According to HSE06 hybrid DFT, Na6H4ClF (C2/m) has an avg. NN distance at the Na site (6 neighbors) of 2.490 Å.
According to DFT (PBEsol), NaLu$_2$NbO$_6$ (P2$_1$/c) has an avg. NN distance at the Na site (6 neighbors) of 2.343 Å.
According to r2SCAN meta-GGA, Na$_2$Sn$_3$GeTe$_6$ (C2/m) has an avg. NN distance at the Na site (6 neighbors) of 3.158 Å.
At the r2SCAN meta-GGA level, BaNaBiTe$_3$ (P2$_1$/m) shows an avg. NN distance at the Na site (6 neighbors) of 3.224 Å.